DFT results

| Compound | Symmetry | Theory | Energy relative to the Pbcm phase [meV/atom] |
|---|---|---|---|
| TlF | P63/mmc | r2SCAN+rVV10 | 131.6 |